Compound, System, Method, Remark, Result
amorphous In-Ga-Zn-O (In:Ga:Zn = 3:2:1), metal with a share of the trapped electrons at interstitial H (charge -1; with two electrons trapped on metals), LAK ΔSCF on r2SCAN geometries, "not checked against measurements; a learned potential made the glass; without the cell's charged background, about 0.2 eV higher per unit of positive charge; most sites may ionize in a larger cell; some sites aren't minima in HSE06; some sites include a lasting rearrangement of the glass; most sites are probably less stable than at charge +1", "core-level Ga 2p binding-energy shift (relative to its element's mean in the defect-free film, mean over 5 sites where that is Ga) -0.82 eV; core-level Ga 2p binding-energy shift (relative to its element's mean in the defect-free film, lowest of 5 sites where that is Ga) -1.41 eV; core-level Ga 2p binding-energy shift (relative to its element's mean in the defect-free film, highest of 5 sites where that is Ga) -0.43 eV"
Si3N4 on the polar faces of Al0.25Ga0.75N, Ga atom (bonded to 1 H at 1.90 Å and 4 N at 1.93 to 2.02 Å; bonded to the added H; 3.3 Å into the Al0.25Ga0.75N from the interface at the metal face (0001) of Al0.25Ga0.75N) at interstitial H (charge -1; 2.6 Å into the Al0.25Ga0.75N from the interface at the metal face (0001) of Al0.25Ga0.75N) in a stack, HSE06 ΔSCF, atoms' shifts narrowly missed their lab check; one small model of the interface, core-level Ga 2p binding-energy shift (relative to the same atom without the defect) -0.69 eV